DFT results

Bi2PtSc6 in P31m; DFT-r2SCAN; cell parameter a: 7.841 Å; unit-cell edge length c: 3.948 Å
Ni7Co4Fe in P-1; DFT-PBEsol; longitudinal wave velocity of the polycrystalline aggregate: 6.435 km/s; transverse sound velocity v_t of the polycrystalline aggregate: 3.516 km/s; elastic Debye temperature θ_D: 533.7 K